* BiTeSe₃ (space group P2₁/m), free holes: r2SCAN + spin-orbit coupling (remark: The undoped crystal's own electrons and holes change the coefficient by 10 μV/K or more up to 10²¹ per cm³ at 300 K, up to 10²¹ at 600 K and up to 10²¹ at 900 K, and the second set's often at heavier doping and lower temperature too. Those values, of which some even have their sign reversed, hang on the overlap, and on giving electrons and holes the same relaxation time. r2SCAN can close a real gap. HSE06 gives these bands no gap) thermopower S with 1e+18 carriers/cm³ at 300 K 0 μV/K, thermopower S with 1e+19 carriers/cm³ at 300 K 0 μV/K, thermopower S with 1e+20 carriers/cm³ at 300 K 1 μV/K